Simulation summary

optB88-vdW//rev-vdW-DF2 predicts that the reaction (EtCp)* → cyclo[C(CHCH3)CHCHCHCH]* + H* on Al-terminated NiAl(100) (remark: not checked against measurements) has a reaction energy at infinite separation of the adsorbed species of -0.29 eV. DFT-r2SCAN gives an O atom (bonded to 3 Zn; 3.92 Å from the defect) at interstitial H (charge -1; as a hydroxyl; nearest metals Zn at 2.4 Å, Ga at 2.6 Å, Zn at 2.6 Å, Ga at 2.7 Å and Zn at 2.8 Å) in amorphous oxide with a metal composition of In:Ga:Zn = 1:1:4 (remark: not checked against measurements; a learned potential made the glass; the structure isn't a minimum in HSE06; it may ionize in a larger cell; metals trap two of the electrons, and in HSE06 such forms are almost never as stable as charge +1; includes a lasting rearrangement of the glass; without the cell's charged background, about 0.2 eV higher per unit of positive charge; with the core hole its sign may differ) an O 1s BE shift (initial state only) vs. mean O BE of the defect-free film of -0.42 eV and a ΔE_B(O 1s, initial state) with respect to the same site in the defect-free cell of 0.03 eV. r²SCAN ΔSCF gives an O atom (neighbours Ga at 1.96 Å (which has 4 O), Ga at 1.97 Å (4 O), In at 2.18 Å (5 O), In at 2.38 Å (6 O); 2.25 Å from the defect) at an O vacancy (charge +2; the missing O was bonded to 1 In and 2 Ga; nearest metals Ga at 2.1 Å, In at 2.3 Å, Ga at 3.1 Å, Ga at 3.5 Å and In at 3.6 Å) in a-In-Ga-O (cation ratio In:Ga = 1:5) (remark: not checked against measurements; a learned potential made the glass; without the cell's charged background, about 0.2 eV higher per unit of positive charge) an O 1s binding energy relative to the average for oxygen in the defect-free film of 1.10 eV. binary-encounter-Bethe (BEB) theory on G0W0 levels//ωB97X-D3(BJ) predicts that gaseous SiFBrI2 (name: bromofluorodiiodosilane) (remark: this method missed its lab check) has a maximum total electron ionization cross section σ_max of 18.1 Å². ωB97M-V//r²SCAN+rVV10 gives the reaction O-VO(OiPr)2* + O → O-VO(OiPr)(OCMe2)* + OH (hydrogen abstraction by a radical; following O-H* + VO(OiPr)3 → O-VO(OiPr)2* + iPrOH; the grafted V is bonded to one O of the surface) on α-cristobalite SiO2(101) with 4.9 single silanols per nm² (1.63 nm² cell) (remark: not checked against measurements) a ΔE_rxn from the separated reactants to the separated products of -1.98 eV. r²SCAN+rVV10 gives t-phase ZrO2 (space group P42/nmc) with 9.38 cation% Y and 9.38 cation% V (fully relaxed, single Zr26Y3V3O64 SQS) an average Bader charge per Y atom of 2.27 e. rev-vdW-DF2 gives the reaction TiI4(g) + 4 SiH2Cl2(g) → TiSi2(s) + SiCl2(g) + SiI2(g) + 6 HCl(g) + 2 HI(g) (remark: this method missed its lab check, putting depositions too far uphill) an electronic reaction energy ΔE_r of 8.48 eV, a reaction free energy ΔG(T = 200 °C, p_i = 1 bar for each gas) of 5.09 eV, a reaction free energy ΔG(T = 300 °C, p_i = 1 bar for each gas) of 4.44 eV and a reaction free energy ΔG(T = 400 °C, p_i = 1 bar for each gas) of 3.79 eV. r²SCAN ΔSCF on r²SCAN+rVV10 geometries gives a Si atom (in C4H12NSi; bonded to 2 H and N, and to N of the surface) of the adsorbed product of the step SiH2(NEt2)2 → SiH2(NEt2)* + NEt2* on pristine TiN (100) facet (surface coverage 0.86 nm⁻²) (remark: not checked against measurements; the program warned about the relaxation's electronic state; the product may have lower forms; the hole is probably overscreened in this small cell) a core-level Si 2p3/2 binding-energy shift (relative to Si bonded to 2 H and 2 N in gaseous SiH2(NEt2)2, after adding the adsorbate-free surface's work function) of -1.37 eV and a final-state (screening) part of the Si 2p3/2 shift (relative to Si bonded to 2 H and 2 N in gaseous SiH2(NEt2)2, after adding the adsorbate-free surface's work function) of -2.38 eV. PBEsol ΔSCF on r²SCAN+rVV10 geometries predicts that a surface O atom (bonded to 3 Zr, and to Hf of the adsorbate; 0.7 Å below the adsorbate-free surface's top heavy atom) beside intact adsorbed HfCp2Cl2 on hydroxylated monoclinic ZrO2(-111), with 4.5 bridging OH per nm² (coverage 0.75 per nm²) (remark: its lab check passed, but had no case like this; partly dissociated, with a bond stretched by over 18%; at best metastable, as a reacted form is lower; a bond of the surface opens) has a BE(O 1s) relative to E_vac of the surface prior to adsorption (single-line experimental calibration) of 534.74 eV and an E_B(O 1s) − E_B(substrate O 1s) of -0.09 eV. HSE06 on r²SCAN geometries predicts that an O atom (bonded to 4 In at 2.11 to 2.24 Å) in glassy In2O3 (undefected host, quenched structure no. 5) (remark: such values missed their lab check; a learned potential made the glass) has a ¹⁷O quadrupole coupling C_Q (eQV_zz/h) of -2.21 MHz. HSE06 on r²SCAN geometries gives an O atom (bonded to 1 In and 2 Ga; 2.92 Å from the defect) at an O vacancy holding one H (charge -1; as H on metal; the missing O was bonded to 1 In, 1 Ga and 1 Zn; nearest metals Ga at 1.7 Å, In at 2.0 Å, Zn at 2.2 Å, Ga at 3.2 Å and Ga at 3.7 Å) in amorphous oxide with a metal composition of In:Ga:Zn = 1:4:1 (remark: such values missed their lab check; a learned potential made the glass; metals trap two of the electrons, and in HSE06 such forms are almost never as stable as charge +1) a ¹⁷O quadrupole coupling C_Q (eQV_zz/h) of 5.13 MHz. r²SCAN on r²SCAN+rVV10 geometries predicts that a vacuum-separated HfO2 (101) slab containing 8 cation planes and constructed from the non-centrosymmetric orthorhombic structure (space group Pca2_1) (polar along c, each face carrying 1 HF per 36 Å² surface cell) (remark: not checked against measurements; includes the effect of the field from its faces' net charge; it may have no barrier to the lower form; only metastable) has a slab energy in excess of the bulk crystal and free HF at 0 K, divided by the total area of both surfaces of 0.767 J m⁻² and an excess energy over the bulk monoclinic (P21/c) polymorph and free HF molecules at 0 K of 279.5 meV per cation. r²SCAN+rVV10 gives a (0001)-cut slab of B4 (wurtzite, P63mc) AlN with 7 cationic layers and vacuum on both sides (2 × 2, OH⁻ and H⁺ adsorbed on the positive and negative faces respectively, 3 of each per cell, 1 Sc for Al per 33 Å² cell in the middle layers) (remark: not checked against measurements) an average bond-vector distortion on doping, cation layer 7 counted from the P⁺ face of 0.00 Å. PBEsol on rescaled r²SCAN geometries predicts that a free-standing (110) slab, 2.39 nm thick, of ScAl [Pm-3m] (conduction along [1-10] at 300 K, 10 atomic planes thick) (remark: not checked against measurements) has a ballistic conductance per unit width of 11.3 G₀/nm, a Sharvin conductance per unit cross section G_Sh/A of 0.370 ×10¹⁵ S/m², a ballistic conductance per area normalized to the bulk value of 0.970 and a conductivity relative to bulk at the same constant relaxation time of 0.778. RPBE predicts that H diffusion along the coincidence interface of Ir(111) with TiN(001) (16:11 heterointerface supercell, azimuthal angle 4.3°, misfit strain of 3.6% and 0.3% accommodated in TiN) (remark: the same calculation in r2SCAN missed its lab check; an idealized interface) has a ΔE for moving the solute from its most stable bulk Ir site to the segregation site (negative = downhill) of -0.76 eV. TASK predicts that C interstitial near the amorphous Al2O3/amorphous InGaZn4O7 interface (3.5 Å into the amorphous InGaZn4O7 from interface 2, bonded to 3 O at charge +4, bonded to 1 In + 2 O at charge +2) (remark: one site in one model; includes a wider rearrangement of the stack; not converged with the cell's size; the same calculation in HSE06 missed its lab check) has an effective correlation energy U_eff at charge state +3 of -2.69 eV. rev-vdW-DF2 gives S_Ru in RuAl(110) (Al/Ru-terminated, site depth 2.1 Å) (remark: this method missed its lab check on pure metals) a ΔE for host + H2S(g) → host with S replacing one Ru + H2(g) + Ru(s) of 0.61 eV and an impurity segregation energy, E(this site) − E(same site type 4.2 Å deep) of -0.61 eV. HISS gives the Si_Ga defect near the interface of SiO2 with the polar faces of GaN (distance from interface 1 3.3 Å, within GaN, (0001) Ga-face in contact with SiO2) (remark: one site in one model; the same calculation in HSE06 missed its lab check) a defect transition level (+1/0) above E_V of GaN of 3.42 eV. DFT-r2SCAN gives a N–Ag defect pair (N(O)–Ag(Zn)) in zinc(II) oxide (lowest-energy configuration for each charge state) (remark: not checked against measurements) a (0/-) thermodynamic transition level above the valence band edge of 0.69 eV, a linear pressure coefficient of ε(0/-1) − E_VBM of 2 meV/GPa and a pressure dependence of the (0/-1) level depth below E_C, d(E_C − E_T)/dP of 9 meV/GPa. r²SCAN+rVV10 predicts that SiH3(NiPr2) precursor or reactant on an unpassivated β-Si3N4(0001) surface (0.67 intact molecules per nm²) (remark: the surface is metastable, as it has a lower form; at best metastable, as a reacted form is lower in r2SCAN+rVV10) has a Q_Bader(adsorbate), net of 0.07 e and an adsorbate-induced shift of the vacuum level of -1.47 eV. PBEsol ΔSCF on HSE06 geometries predicts that a Si atom (bonded to 2 Si at 2.35 to 2.41 Å and 1 Ge at 2.40 Å; 2.1 Å from the defect's centre; 6.2 Å into the Si0.5Ge0.5 from the interface) at a Ge vacancy (charge -1; spin moment 1 μB; 4.9 Å into the Si0.5Ge0.5 from the interface) in a stack of pseudomorphic Si0.5Ge0.5 layer on the Si(001) substrate (remark: atoms' shifts narrowly missed their lab check; one small model of the interface; the mean of any spin-split line; the frozen core made Si's shifts 12% too large in test molecules) has a Si 2p XPS chemical shift relative to the average binding energy inside defect-free Si0.5Ge0.5 of -0.67 eV. DFT-HSE06 predicts that substitutional F at the O site in a-InGaZnO with In:Ga:Zn = 1:3:2 (O site with d(O–Ga) = 1.82 Å and d(O–Zn) = 1.99, 2.00, 2.02 Å in the defect-free cell) (remark: a learned potential made the glass; not checked against measurements; one site in one model) has a Fermi level, counted upwards from the conduction band minimum, at which the ion takes two electrons and parts into a neutral O vacancy and a distant ion (charge +1) of 0.33 eV. r²SCAN with HSE06 band edges gives Ag at an interstitial site in hafnium zirconate [P2_1] (chemically ordered alloy) (remark: a further charge may be stable; a lower state may be missing; the carriers may be the host's own) a max. stable charge state q of 3 e. LAK with a full core hole on r²SCAN geometries predicts that an O atom (neighbours Ga at 1.92 Å (which has 4 O), In at 2.16 Å (4 O), In at 2.37 Å (6 O), Zn at 2.37 Å (4 O); 2.19 Å from the defect) at an O vacancy (charge +2; the missing O was bonded to 1 In and 2 Ga; nearest metals Ga at 1.9 Å, Ga at 2.0 Å, In at 2.6 Å, In at 3.0 Å and Zn at 3.5 Å) in amorphous InGaZnO4 with a low mass density of 5.24 g cm⁻³ (convolved with a 1 eV broadening function, energies calibrated on the observed peak of ZnO) (remark: not checked against measurements; a learned potential made the glass) has an absolute height of the 1st of 2 peaks in the oxygen K-edge absorption spectrum of 1.17 Mb and a cross section at the 2nd of 2 maxima in the O K-edge NEXAFS of 0.51 Mb. detailed balance with unit sticking on optB88-vdW//rev-vdW-DF2 gives AlHCl2 adsorbed on Al/Cu-terminated η2-CuAl(001) (axes b < c < a) (remark: the same calculation in rev-vdW-DF2 missed its lab check on binding energies) a log10(k_des/s⁻¹) at 200 °C of -5.2, a log10(k_des/s⁻¹) at 300 °C of -1.4 and a log10(k_des/s⁻¹) at 400 °C of 1.2. HSE06 ΔSCF predicts that an N atom (bonded to 2 Si at 1.67 to 1.74 Å and 1 Ga at 1.97 Å; 2.7 Å from the defect's centre; 1.2 Å into the amorphous Si3N4 from the interface at the Ga face (0001) of GaN) at an N vacancy (charge +1; 3.4 Å into the amorphous Si3N4 from the interface at the Ga face (0001) of GaN) in a stack of Si3N4/GaN structure with polar interfaces (remark: atoms' shifts narrowly missed their lab check; one small model of the interface) has a XPS binding-energy shift of N 1s from the same atom's defect-free value of 0.97 eV. LAK on r²SCAN geometries gives an O atom (bonded to 2 In and 2 Zn; 3.75 Å from the defect) at an O vacancy holding one H (charge -1; as H on metal; the missing O was bonded to 2 In and 2 Zn; nearest metals Zn at 1.8 Å, In at 1.8 Å, Zn at 2.3 Å, In at 2.3 Å and Zn at 3.3 Å) in a-In-Zn-O (cation ratio In:Zn = 2:1) (remark: such values missed their lab check; a learned potential made the glass; the structure isn't a minimum in HSE06; it may ionize in a larger cell; metals trap two of the electrons, and in HSE06 such forms are almost never as stable as charge +1) a ¹⁷O quadrupole coupling C_Q (eQV_zz/h) of 2.39 MHz. harmonic transition-state theory on optB88-vdW//rev-vdW-DF2 gives the fragmentation of surface-bound COOH into CO and OH adsorbates on ZrSi2(021) (Si as the terminating layer, unit cell edges c < a < b) (remark: the same calculation in rev-vdW-DF2 missed its lab check on barriers; the barrier may be too low, as DFT didn't follow the whole path) a log10 k_fwd (s⁻¹) at 200 °C of 7.9, a log10 k_fwd (s⁻¹) at 300 °C of 9.0, a log10 k_fwd (s⁻¹) at 400 °C of 9.9 and a log10 k_b (s⁻¹ per site, unit coverages) at 300 °C of 0.7. transition-state theory on PBEsol predicts that a single Pt adatom at a B step (with a triangular microfacet) of Ru(0001) (remark: the same calculation in r2SCAN+rVV10 missed its lab check on barriers) has a per-path rate constant for hopping along the foot of the step at 25 °C of 0.55 s⁻¹, a per-path rate constant for hopping along the foot of the step at 100 °C of 170 s⁻¹, a per-path rate constant for hopping along the foot of the step at 250 °C of 110000 s⁻¹ and a per-path rate constant for hopping along the foot of the step at 400 °C of 4.1e+06 s⁻¹. LAK on r²SCAN geometries gives an O atom (bonded to 3 In and 1 Ga; 3.56 Å from the defect) at an O vacancy with one H 2.6 Å away (charge -1; as H on metal; the missing O was bonded to 3 In; the metals nearest to the vacant site are In at 1.7 Å, In at 1.8 Å, In at 2.3 Å, In at 3.1 Å and Ga at 3.4 Å) in amorphous In-Ga-Zn oxide (In:Ga:Zn = 2:1:1) (remark: such values missed their lab check; a learned potential made the glass; it may ionize in a larger cell; metals trap two of the electrons, and in HSE06 such forms are almost never as stable as charge +1) a ¹⁷O quadrupole coupling C_Q (eQV_zz/h) of 1.92 MHz. r²SCAN+rVV10 predicts that polar o-HfO2 co-doped with cation-site La (3.12%) and anion-site H (1.56%) (zero stress, one Hf31LaO63H SQS supercell, coherent switching path through the t-phase) (remark: not checked against measurements) has an energy barrier to polarisation reversal, ΔE_b of 85.8 meV per formula unit, an energy difference between the reversed and initial states at fixed dopant positions of 13.5 meV per formula unit and a spontaneous polarization P_s (half the switched charge along c) of 51.5 μC/cm². rev-vdW-DF2 predicts that the reaction Ir(EtCp)(cod)* → Ir(cod)* + (EtCp)* on Ir(211) precovered with 5.5 H per nm² (1.82 nm² cell, cod: 1,5-cyclooctadiene) (remark: this method missed its lab check on clean surfaces' barriers; the barrier may be far too high, as the path may not begin at the reactant's lowest pose; any barrier to entering the layer is left out; DFT didn't follow the whole path) has an apparent activation barrier, referenced to the gas-phase reactant of -0.49 eV.